{"compound": "SrGa₂H₆", "space_group": "#160", "method": "r2SCAN+D3(BJ)", "remark": "doubtful", "harmonic mean of the directional hole effective masses [mₑ]": 1.160}
{"compound": "WSi₃C₄", "space_group": "#38", "system": "(001) biaxial strain, ε = -1.5%", "method": "HSE", "density of states within about 0.2 eV of the Fermi energy [states/eV per atom]": 0.126, "strain energy per atom [meV/atom]": 6.029, "direction-averaged in-plane stress σip (positive for tension) [GPa]": -5.984}
{"compound": "Hf₃Fe₂Ni", "space_group": "#123", "method": "BLYP", "formation enthalpy [eV atom⁻¹]": -0.38}
{"compound": "Mg4PbSiO8", "space_group": "P3m1", "method": "TPSS", "volume [Å3/atom]": 11.7}